{"compound": "AgTe2Se3", "space_group": "I4/mmm, tetragonal", "method": "r2SCAN+rVV10", "remark": "elastically unstable", "density [g/cm³]": 6.53}
{"compound": "ordered MnI1.5Cl0.5", "space_group": "C2/m, monoclinic", "method": "r2SCAN+U+rVV10 shifted to the HSE06 gap", "onset of direct absorption at 1 per μm [eV]": 3.95, "calculated onset above band gap [eV]": 0.52, "onset of direct absorption at 10 per μm [eV]": 4.56, "direct absorption at 589 nm [per μm]": 0.00, "efficiency of an ideal solar cell 0.5 μm thick by direct absorption [%]": 0.1}